Task: estimate the r2SCAN+rVV10 on rescaled rev-vdW-DF2 geometries result for an adsorbed Cl atom on the Rh(110) surface (Cl areal density 1.6 nm⁻², minimum-energy site) (remark: the same calculation in rev-vdW-DF2 missed its lab check on pure metals).
Answer: energy of HCl(g) → adsorbed Cl + ½ H2(g), negative if exothermic -1.54 eV

Q: What does HSE06 ΔSCF on r2SCAN+rVV10 geometries give for a Si atom (in C4H13N2Si; bonded to H and 2 N, and to Ge of the surface) of the adsorbed product of the step SiH(NMe2)3 → SiH(NMe2)2* + NMe2* on bare Ge(100) slab with p(2×2) dimer buckling (adsorption density 0.78 nm⁻²) (remark: its lab check passed, but had no case like this; the product may have lower forms)?
A: The Si 2p3/2 core-level binding energy (CLBE, from the surface's pre-adsorption vacuum level, aligned to one measured peak) is 105.87 eV.

Q: What does DFT (r2SCAN) give for a Ga atom (bonded to 4 O; to 5 O without the defect; 2.29 Å from the defect) at an O vacancy (charge +2; the missing O was bonded to 1 In, 2 Ga and 1 Zn; nearest metals In at 2.2 Å, Ga at 2.3 Å, Ga at 2.3 Å, Zn at 2.4 Å and Ga at 3.2 Å) in amorphous In-Ga-Zn oxide (In:Ga:Zn = 1:2:1) (remark: not checked against measurements; a learned potential made the glass; includes a lasting rearrangement of the glass; without the cell's charged background, about 0.2 eV higher per unit of positive charge; with the core hole its sign may differ)?
A: The Ga 1s XPS binding energy shift (initial-state approximation) referenced to the mean of all Ga sites in the defect-free film is 0.31 eV and the initial-state Ga 1s core-level shift (CLS) from the same atom's binding energy in the pristine structure is 0.36 eV.

Task: estimate the hybrid DFT (HSE06) result for a •N≡Ga3 dangling bond with an added F, near the interface of Al2SiO5 on GaN(0001) (1.2 Å deep in GaN, interface 2, N-face (000-1) GaN/Al2SiO5) (remark: one site in one model).
Answer: total spin moment in charge state +2 0.00 μB, d(F–N), shortest bond of the F atom, q = +2 1.434 angstrom and IAO charge on the fluorine atom (q = +2) -0.20 e

Task: estimate the rev-vdW-DF2 on r2SCAN+rVV10 geometries result for the reaction Sn-O + CH3OH → Sn-OCH3 + H-O of one molecule with one Sn-O bond in amorphous SnO2 network (single 1.92 Å bond picked for low TS energy, attacked Sn 6-fold coordinated by O, leaving O 2-fold coordinated by Sn, bond angle at that O 140°) (remark: barely checked against measurements; a learned potential made the glass; other bonds change too; probably about 0.2 eV too low, to judge by coupled cluster on molecules; the search is unsure in glasses with a metal; includes the molecule's move from another atom, where it may react more easily; the attacked bond doesn't fully break).
Answer: activation energy E_a from the lowest-energy pre-reaction state at the bond 0.45 eV

Q: What does DFT (r2SCAN) give for H_i–Hf_Zr in monoclinic zirconia (charge -1, atom: O with 1 Hf at 2.09 Å and 3 Zr at 2.14 to 2.32 Å, 2.1 Å from the defect)?
A: The net Bader charge on O in the ground state is -1.34 e and the change in O Bader charge relative to the perfect crystal is 0.02 e.

Q: What does optB88-vdW//rev-vdW-DF2 give for the dissociation of adsorbed SiH3Br into adsorbed SiH3 and Br on Mo/Si-terminated tetragonal MoSi2(110) (remark: the same calculation in rev-vdW-DF2 missed its lab check; it probably has a faster way to split)?
A: The activation energy from the adsorbed reactant is 0.08 eV and the TS energy vs. gas-phase reactant is -1.62 eV.

Task: estimate the PBEsol on r2SCAN geometries result for Au on Mo's site in Mo2C in Pbcn (remark: not checked against measurements).
Answer: defect formation energy of dissolved Au, chemical potentials fixed by bulk Au and bulk Mo 2.93 eV

Task: estimate the r2SCAN on HSE06 geometries result for vanadium on the Ga site in zinc-blende gallium arsenide (charge -1, spin 3/2, about C3v symmetry, nucleus: Ga with 4 As at 2.44 to 2.47 Å, 3.98 Å from the atom with the most spin, mean of 6 alike).
Answer: spin density integrated over the atom's Voronoi cell 0.012 electrons

Q: What does optB88-vdW//rev-vdW-DF2 give for the reaction Hf(NH3)Br2* → Hf(HBr)(NH2)Br* on Hf/N-terminated HfN(100) (remark: this method puts whole depositions too far uphill)?
A: The reaction energy with each species adsorbed separately is 1.43 eV.

Task: estimate the r2SCAN+rVV10 result for the band of the O-C stretch of CH3 bonded to O (mixed with the Si-O stretch of O bonded to C and Si; 3 modes per cell) at the reacting site after the step O-H* + Si(nPr)(OMe)3 → O-Si(OMe)3* + C3H8 on α-cristobalite SiO2(101) surface with 4.9 single silanol groups per nm² (1.6 nm² surface cell) (remark: such values missed their lab check in r2SCAN+rVV10; the product may have lower forms).
Answer: harmonic vibrational frequency (intensity-weighted average) 1096 cm⁻¹ and harmonic wavenumber ν̃ of the deuterated analogue (D instead of H) 1109 cm⁻¹

Task: estimate the PBEsol ΔSCF on r2SCAN+rVV10 geometries result for a surface O atom (bonded to H and Zn, and to Ga of the adsorbate; donating an H bond to O; level with the adsorbate-free surface's top heavy atom) beside the adsorbed product of the step O-H* + GaMe3 → O-GaMe2* + CH4 on hydroxylated wurtzite ZnO(10-10), with 3.0 terminal OH, 3.0 bridging OH and 3.0 H2O per nm² (coverage 0.75 per nm²) (remark: its lab check passed, but had no case like this; the product may have lower forms).
Answer: O 1s core-level binding energy (CLBE, from the surface's pre-adsorption vacuum level, aligned to one measured peak) 535.91 eV and ΔBE(O 1s) vs. the substrate peak 0.87 eV

Q: What does ωB97M-V/SMD//B3LYP-D4 give for the second transition state in the aqueous cleavage of the Si-O bond of Si(OH)3-OH by water (6 further explicit waters, in pure water, associative path; at this point: 2 H transfers)?
A: The Si–O(leaving group) Wiberg bond index is 0.54, the central Si atomic charge (IAO) is 1.87 e and the IAO partial charge of the leaving oxygen atom is -0.89 e.

Q: What does DD-PBE0 on HSE06 geometries give for Zr_Al in wurtzite aluminum nitride in P63mc (charge 0, spin 1/2, about Cs symmetry, nucleus: Al with 4 N at 1.87 to 1.91 Å, 3.3 Å from the atom with the most spin) (remark: the isotropic part lacks core polarization)?
A: The ²⁷Al isotropic hyperfine coupling constant is 18.8 MHz and the ²⁷Al anisotropic hyperfine constant b (A∥ = a + 2b) is 1.55 MHz.

Task: estimate the rev-vdW-DF2 result for the reaction AlCpCl2* → AlCl2* + (Cp)* on Al/Cu-terminated η2-CuAl(001) (axes b < c < a) (remark: this method puts whole depositions too far uphill).
Answer: reaction energy with each species adsorbed separately 0.10 eV

Task: estimate the PBEsol ΔSCF on r2SCAN+rVV10 geometries result for a surface In atom (bonded to 3 P, and to Cl of the adsorbate; 0.3 Å below the adsorbate-free surface's top heavy atom) beside reacted SiHCl3 (split into Cl2HSi (on P) and Cl (on In)) on bare InP(110) (coverage 0.68 per nm²) (remark: its lab check passed, but had no case like this; other products may be lower).
Answer: ΔBE(In 3d5/2) vs. the substrate peak 0.09 eV

Q: What does RPBE-D3//r2SCAN+rVV10 give for acetic acid adsorbed on GaN(0001), with H on three in four of the top Ga atoms (coverage 0.95 per nm², reacted: C2H5O2 (with H from the surface, on Ga)) (remark: not checked against measurements; the slab has an unscreened polarization field; other products may be lower)?
A: The reactive adsorption energy relative to the gas-phase molecule (negative = exothermic) is -1.45 eV.

Q: What does r2SCAN+rVV10 give for a Ru atom (bonded to H and 6 C, and to 2 Si and Ge of the surface) of intact adsorbed Ru(EtCp)2 on p(2×2) asymmetric-dimer phase of clean Si0.5Ge0.5(100) (adsorption density 0.82 nm⁻²) (remark: one random arrangement of the alloy; partly dissociated, with a bond stretched by over 18%)?
A: The internuclear distance of the ruthenium-hydrogen bond is 1.82 angstrom, the minimum bond distance r_min(Ru–C) is 2.18 angstrom, the max. Ru-C bond distance is 2.33 angstrom, the length of the shortest bond from ruthenium to surface silicon is 2.45 angstrom, the d_max(Ru–Si_surf) is 2.60 angstrom and the r(Ru_ads–Ge_surf) is 2.46 angstrom.

Task: estimate the HSE06-D3(BJ)//r2SCAN+rVV10 result for the reaction OH* + N2H4 → NHNH2* + H2O (surface group's replacement) on hydroxylated α-Al2O3(0001) (15.3 bridging OH nm⁻²) (cell area 1.37 nm²) (remark: not checked against measurements; a higher saddle may lie on the way; the path ends above the lowest product, and the step's own rise may be far lower; the product isn't quite the equation's).
Answer: overall E_a (max. rise from any state to a later state, incl. desorption) 3.56 eV

Task: estimate the RPBE on rescaled r2SCAN geometries result for one fluorine atom introduced into the amorphous Ru37Ta37N26 structure (not ZPE-corrected, mean across cells) (remark: not checked against measurements; a most stable site has a host atom moved to another place, and a lower one may have been missed; for H in metallic glasses such barriers are mostly above the measured ones; a learned potential made the glass).
Answer: diffusion activation energy 2.70 eV

Task: estimate the HSE06 on r2SCAN+rVV10 geometries result for wurtzite-structure ZnO with 8.33% of its cation sites occupied by Ca (biaxially strained (-1%) (0001) film, single Zn44Ca4O48 SQS, coherent polarization reversal through the layered hexagonal phase).
Answer: theoretical energy band gap (at the transition state) 3.05 eV

Task: estimate the r2SCAN on HSE06 geometries result for In_Hf in ferroelectric orthorhombic hafnium oxide (charge 0, spin 1/2, about C1 symmetry, nucleus: O with 1 In at 2.07 Å and 2 Hf at 2.08 to 2.14 Å, 2.91 Å from the atom with the most spin) (remark: a lower, rearranged state exists; the electron may be partly the host's own).
Answer: C_Q(¹⁷O) -3.14 MHz and spin density integrated over the atom's Voronoi cell 0.036 electrons

Task: estimate the LAK with a full core hole on r2SCAN geometries result for an O atom (neighbours Zn at 2.04 Å (which has 4 O), In at 2.06 Å (4 O), In at 2.13 Å (4 O); 1.87 Å from the defect) at an O vacancy (charge +2; the missing O was bonded to 4 In; nearest metals In at 2.1 Å, In at 2.2 Å, In at 2.4 Å, In at 2.8 Å and Zn at 3.0 Å) in amorphous In-Zn oxide (In:Zn = 1:2) (remark: such values missed their lab check; a learned potential made the glass; includes a lasting rearrangement of the glass).
Answer: shift in the O K-edge absorption threshold with respect to the same atom without the defect -0.63 eV and change in oxygen K-edge X-ray absorption centroid energy from that of the same atom without the defect 0.15 eV

Q: What does LC-ωPBE-D3(BJ)/SMD//B3LYP-D4 give for cleavage of the SiH(OH)-Si back bond (the Si-Si bond) by aqueous HF2⁻ and NH4⁺ on an edge of a ten-atom Si cluster capped with H, representing a Si(100) face (associative route in 1 M pre-associated etchant with 3 extra explicit solvent waters) (remark: this method missed its lab check)?
A: The activation free energy at 25 °C (largest rise from the reactants or any earlier minimum) is 86.1 kJ mol⁻¹ and the base-10 logarithm of the per-bond Eyring rate in s⁻¹ at 25 °C and a pre-associated etchant concentration of 1 mol L⁻¹ is -2.3.